DFT results

crystal  symmetry  system  functional  remark  result
L12 Ga₃Sc  Pm3̄m  -  r²SCAN  -  maximum phonon energy 33 meV
trigonal Bi₂Li₃Tb  P3̄m1  p-type carriers  r2SCAN+SOC  The undoped crystal's own electrons and holes change the coefficient by 10 μV/K or more up to 10²⁰ per cm³ at 300 K, up to 10²⁰ at 600 K and up to 10²⁰ at 900 K, and the second set's often at heavier doping and lower temperature too. Those values, of which some even have their sign reversed, hang on the overlap, and on giving electrons and holes the same relaxation time. r2SCAN can close a real gap. In the DFT code and without spin-orbit coupling, HSE06 gives these bands a gap of 0.02 eV  S (600 K, doping 1e+18 cm⁻³) -24 uV/K; S (600 K, doping 1e+19 cm⁻³) -23 uV/K; S (600 K, doping 1e+20 cm⁻³) -8 uV/K; S (600 K, doping 1e+21 cm⁻³) 30 uV/K